Simulation summary

an intermediate of the gas-phase protolysis RhClF5 + HCl → RhCl2F4 + HF, quartet, whose only reacting bonds are the old Rh-F and the new H-F, off the path by r2SCAN-D4//ωB97X-D3(BJ) (remark: not checked against measurements) => H_rel (298 K, separated reactants as zero) -41.1 kJ mol⁻¹